Computed values

| compound | system | theory | remark | result |
|---|---|---|---|---|
| HfO₂:S in the polar Pca21 orthorhombic phase, 6.25% anion-site substitution | stress-free, Hf32O60S4 cell, single domain, axis 1 the long one and 3 along the polarization as counted from fluorite | DFT-r2SCAN | not checked against measurements | elastic stiffness C11 364 GPa; elastic stiffness C22 352 GPa; elastic stiffness C33 346 GPa; elastic stiffness C23 127 GPa; elastic stiffness C13 105 GPa; elastic stiffness C12 161 GPa |
| clean TiN(100) surface | ordered monolayer of the sulfonic acid C10H5F17O3S (R-SO3H → RSO3* + ½ H2, R = 1H,1H,2H,2H-perfluorodecyl) | optB88-vdW on rev-vdW-DF2 geometries | this kind of calculation missed its lab check | surface coverage that minimizes the energy per molecule (out of 2.8, 3.2 and 3.74) 3.74 molecules/nm² |